First-principles data

When solid Pb(C9H10NS2)2 (C9H10NS2 has SMILES CN(Cc1ccccc1)C(=S)[S-]) (molecular crystal, space group P2/c, 2 formula units per primitive cell) is calculated with r2SCAN+rVV10//rev-vdW-DF2 (remark: the same calculation in rev-vdW-DF2 missed its lab check on differences between like compounds; melting and decomposition are ignored), the log10 VP (Pa, 25 °C) is -17.3, the log10 VP (Pa, 275 °C) is -0.5, the log10 VP (Pa, 325 °C) is 1.1, the log10 VP (Pa, 375 °C) is 2.5 and the temperature giving 1 Torr saturation vapor pressure over the solid is 635 K.